Task: estimate the RPBE//r2SCAN+rVV10 result for the reaction O-Hf(NEtMe)3* + Me2NNH2 → O-Hf(NEtMe)2(NHNMe2)* + HNEtMe (co-reactant's ligand exchange; following O-H* + Hf(NEtMe)4 → O-Hf(NEtMe)3* + HNEtMe; the grafted Hf is bonded to one O and one OH of the surface) on α-cristobalite SiO2(101) surface with a single-silanol density of 4.9 nm⁻² (1.63 nm² surface cell) (remark: not checked against measurements).
Answer: adsorption energy before reaction (negative if bound) -0.02 eV, reaction energy (from the separated reactants to the separated products) 0.16 eV, reaction energy (from the separated reactants to the separated products, at the best site found) -0.40 eV, reaction energy (from the separated reactants to the adsorbed products, before desorption) 1.41 eV and desorption energy of the gaseous product -1.25 eV

Task: estimate the HSE06-D3(BJ)//r2SCAN+rVV10 result for the etch step H2O2(g) → H2O (near the surface, with no covalent bond to it) + O (on a further Si and a further Si), with the surface's Si-Si parted (the first reaction of H2O2 near the Si-Ge back bond of (*Ge)2(*SiH)SiH; Ge in place of two of the site's Si neighbours) on H-terminated Si(100)-(2×1), one H per dimer atom (1.18 nm² surface cell) (remark: not checked against measurements).
Answer: adsorption energy before reaction (negative if bound) -0.26 eV and reaction energy (from the separated reactants to the product) -4.79 eV